DFT results

Within ωB97M(2)//PBE0-D3(BJ), the gas-phase reaction Rh(Me-amd)(C2H4)2 + NH3 → Rh(NH2)(C2H4)2 + HMe-amd (Me-amd: N,N'-dimethylacetamidinato) (remark: not checked against measurements) is found to have a molar enthalpy of reaction, Δ_rH_m, at 298 K of 142.9 kJ/mol.
Within CCSD(T)//ωB97X-D3(BJ), the gas-phase conversion of HfCl₄ to Hf(SiH₃)Cl₃ via silylation by SiH₄ with release of HCl (remark: not checked against measurements) is found to have a H(products) − H(reactants) at 298 K of 201.0 kJ/mol.